Q: What does hybrid DFT (HSE06) give for ordered Ga0.2Al0.8Sb [Cm] (remark: without LO-TO splitting)?
A: The ω_max(Γ) is 327 cm-1.

Q: What does DFT (r2SCAN) give for TlScGeBr6 [P312]?
A: The hole conductivity effective mass (directional harmonic mean) is 2.435 m0.

Q: What does r²SCAN+D3(BJ) give for In3AlNSb3 [Amm2] (+3% shear strain between [010] and [001])?
A: The density of states within about 0.2 eV of the Fermi energy is 0.202 states/eV per atom, the strain energy is 1.905 meV/atom and the shear stress τ is 0.761 GPa.

Q: What does vdW-DF2 give for HgNi [Pm-3m] (-2.25% biaxial strain in the (001) plane) (remark: without LO-TO splitting)?
A: The ω_max(Γ) is 136 cm-1.

Q: What does DFT (PBEsol) give for YInSc2N4 [P4mm]?
A: The elastic modulus C13 is 117.0 GPa, the elastic modulus C33 is 278.4 GPa, the elastic modulus C44 is 126.3 GPa, the VRH Poisson's ratio is 0.230, the longitudinal acoustic velocity (polycrystalline average) is 7.630 km s⁻¹ and the polycrystalline shear wave velocity is 4.518 km s⁻¹.

Q: What does PET-MAD-S 1.6 (machine-learned potential) give for Sn4Cu [Ccce] (remark: doubtful)?
A: The lowest optical phonon frequency at Γ (imaginary shown as negative) is 27.27 cm-1.

Q: What does rMS-RPBEl give for B2PAs [P-4m2] (uniaxial [100] strain of -2.4%)?
A: The calculated min. direct gap is 1.270 eV.

Task: estimate the DFT (PBEsol) result for GaInSc2N4 [C2/m].
Answer: V/N 11 Å3/atom